crystal & case & theory & remark & result \\
\hline
an adlayer of atomic Br on Si-terminated TaSi2(10-12) & 1.53 nm² cell & optB88-vdW//rev-vdW-DF2 & not checked against measurements; the surface itself rearranges; may be far too high, as forms that rebuild the surface were set aside & average formation energy per adsorbate with respect to Br$_{2}$ gas, 9.8 adsorbates/nm² -1.44 eV; average formation energy per adsorbate with respect to Br$_{2}$ gas, 10.5 adsorbates/nm² -1.37 eV \\
adlayer of IrCp on Ir(111) & slab area 1.03 × 10⁻¹⁴ cm² per cell & r²SCAN+rVV10//rev-vdW-DF2 & not checked against measurements; a forced packing, past saturation & average formation energy per adsorbate at a coverage of 4.8 nm⁻², relative to bulk Ir and gas-phase CH$_{4}$ and H$_{2}$ 6.48 eV \\
atomic I adlayer on the Si-terminated ZrSi$_{2}$(021) surface (c < a < b) & slab area 0.92 × 10⁻¹⁴ cm² per cell & optB88-vdW//rev-vdW-DF2 & not checked against measurements; the surface itself rearranges; at best metastable in rev-vdW-DF2 & average formation energy per adsorbate with respect to I2 gas, 7.6 adsorbates/nm² -1.27 eV \\
an adlayer of atomic Al on W(110) & 1.14 nm² cell & rev-vdW-DF2 & not checked against measurements & adlayer formation energy per adsorbate at 0.9/nm², with bulk Al as the reference state -0.61 eV; adlayer formation energy per adsorbate at 8.8/nm², with bulk Al as the reference state -0.96 eV; adlayer formation energy per adsorbate at 10.5/nm², with bulk Al as the reference state -0.97 eV; adlayer formation energy per adsorbate at 12.3/nm², with bulk Al as the reference state -0.92 eV; adlayer formation energy per adsorbate at 14.1/nm², with bulk Al as the reference state -0.88 eV \\
atomic nitrogen adsorbed as a layer on Al-terminated θ-CuAl$_{2}$(001) & slab area 1.46 × 10⁻¹⁴ cm² per cell & optB88-vdW//rev-vdW-DF2 & not checked against measurements; the surface itself rearranges & average formation energy per adsorbate with respect to N$_{2}$ gas, 10.9 adsorbates/nm² -1.94 eV; average formation energy per adsorbate with respect to N$_{2}$ gas, 13.7 adsorbates/nm² -1.69 eV \\
an adlayer of atomic O on Si-terminated IrSi(011) (axes b < a < c) & 1.57 nm² cell & optB88-vdW//rev-vdW-DF2 & not checked against measurements; the surface itself rearranges; may be far too high, as forms that rebuild the surface were set aside & average formation energy per adsorbate with respect to O$_{2}$ gas, 14.0 adsorbates/nm² -2.48 eV; average formation energy per adsorbate with respect to O$_{2}$ gas, 14.6 adsorbates/nm² -2.36 eV \\
N(CH$_{3}$)$_{2}$ on Mo(111) & slab area 1.2 × 10⁻¹⁴ cm² per cell & RPBE//rev-vdW-DF2 & a forced packing, past saturation & E$_{f}$/adsorbate (mean) at 6.7 per nm², gas references CH$_{4}$, NH$_{3}$ and H$_{2}$ 2.99 eV; E$_{f}$/adsorbate (mean) at 7.5 per nm², gas references CH$_{4}$, NH$_{3}$ and H$_{2}$ 3.59 eV \\
hexagonal MoSi$_{2}$(10$\bar{1}$1) slab with a layer of O adatoms on its Si-terminated surface & slab area 1.07 × 10⁻¹⁴ cm² per cell & r²SCAN+rVV10//rev-vdW-DF2 & not checked against measurements & average formation energy per adsorbate with respect to O$_{2}$ gas, 0.9 adsorbates/nm² -3.57 eV \\
surface-bound CH on the mixed Si/Ti-terminated (0001) plane of Ti$_{5}$Si$_{3}$ & slab area 1.44 × 10⁻¹⁴ cm² per cell & RPBE//rev-vdW-DF2 & not checked against measurements; the surface itself rearranges; its magnetic state may differ from rev-vdW-DF2's & integral formation energy per adsorbate at 9.0 nm⁻², CH$_{4}$(g)/H$_{2}$(g) references 1.62 eV \\
surface-bound CH$_{3}$O on the mixed Al/Ir-terminated (110) plane of IrAl & slab area 1.02 × 10⁻¹⁴ cm² per cell & r²SCAN+rVV10//rev-vdW-DF2 & not checked against measurements & E$_{f}$/adsorbate (mean) at 1.0 per nm², gas references CH$_{4}$, H$_{2}$O and H$_{2}$ 0.34 eV; E$_{f}$/adsorbate (mean) at 2.9 per nm², gas references CH$_{4}$, H$_{2}$O and H$_{2}$ 0.34 eV; E$_{f}$/adsorbate (mean) at 3.9 per nm², gas references CH$_{4}$, H$_{2}$O and H$_{2}$ 0.39 eV; E$_{f}$/adsorbate (mean) at 5.9 per nm², gas references CH$_{4}$, H$_{2}$O and H$_{2}$ 0.44 eV \\
adlayer of atomic I on Al-terminated γ-TiAl(110) & slab area 1.37 × 10⁻¹⁴ cm² per cell & rev-vdW-DF2 & not checked against measurements; the surface itself rearranges & average formation energy per adsorbate with respect to I2 gas, 4.4 adsorbates/nm² -1.49 eV; average formation energy per adsorbate with respect to I2 gas, 5.1 adsorbates/nm² -1.48 eV; average formation energy per adsorbate with respect to I2 gas, 6.6 adsorbates/nm² -1.49 eV; average formation energy per adsorbate with respect to I2 gas, 7.3 adsorbates/nm² -1.42 eV \\
SiCl/Mo$_{5}$Si$_{3}$(110) adlayer system with Si termination & slab area 1.01 × 10⁻¹⁴ cm² per cell & optB88-vdW//rev-vdW-DF2 & not checked against measurements & E$_{f}$/adsorbate (mean) at 8.0 per nm², gas references SiH$_{4}$, HCl and H$_{2}$ -1.25 eV; E$_{f}$/adsorbate (mean) at 9.0 per nm², gas references SiH$_{4}$, HCl and H$_{2}$ -1.11 eV \\